LAK ΔSCF on r2SCAN geometries predicts that a Ga atom (neighbours O at 1.79, 1.82, 1.85 and 1.94 Å; nearest metal Ga at 3.01 Å; 2.51 Å from the defect) at interstitial H (charge +1; as a hydroxyl; nearest metals Zn at 2.5 Å, Ga at 2.5 Å, Zn at 2.5 Å, Ga at 2.7 Å and Zn at 3.0 Å) in low-density a-InGaZnO4 (ρ = 5.53 g/cm³) (remark: not checked against measurements; a learned potential made the glass; without the cell's charged background, about 0.2 eV higher per unit of positive charge) has a core-level Ga 2p binding-energy shift (relative to its element's mean in the defect-free film) of 0.46 eV.